Formula	Space group	Case	Theory	Result
NbVN2	P-6m2, hexagonal	+3% biaxial strain in the (11-20) plane	DFT (PBE)	lattice constant a 2.947 Å; unit-cell parameter c 5.522 Å; density ρ 7.041 g cm⁻³; average distance from each atom to its closest neighbor 2.137 Å; shortest bond length from N to its first coordination sphere 2.111 Å; longest N–neighbour distance in the first coordination sphere 2.245 Å
Zn4CdS4Se	R3m, rhombohedral	-3.6% uniaxial strain along [11-20]	DFT (PBEsol)	lattice constant a 3.893 Å; unit-cell parameter c 48.35 Å; density ρ 4.684 g cm⁻³; average distance from each atom to its closest neighbor 2.341 Å; shortest bond length from Zn to its first coordination sphere 2.306 Å; longest Zn–neighbour distance in the first coordination sphere 2.432 Å
MoSiC2	R3m, rhombohedral	-	DFT (PBE)	lattice constant a 3.113 Å; unit-cell parameter c 16.77 Å; density ρ 5.240 g cm⁻³; average distance from each atom to its closest neighbor 1.937 Å; shortest bond length from C to its first coordination sphere 1.879 Å; longest C–neighbour distance in the first coordination sphere 2.024 Å
NbInO2Te2	P21, monoclinic	-	DFT (PBEsol)	lattice constant a 6.413 Å; unit-cell edge length b 6.086 Å; unit-cell parameter c 6.425 Å; density ρ 6.663 g cm⁻³; average distance from each atom to its closest neighbor 2.269 Å; conventional unit-cell parameter β 100.4 degrees